Computed values

formula, space group, functional, remark, result
rhombohedral Se2TaV, "R-3m, No. 166", DFT (PBEsol), doubtful, density of states within about 0.2 eV of the Fermi level 1.129 states/eV per atom; mean Fermi velocity 3.269 10⁵ m/s
cubic Ga3La, "Pm-3m, No. 221", MACE-MPA-0 (machine-learned potential), -, energy of formation -0.50 eV/atom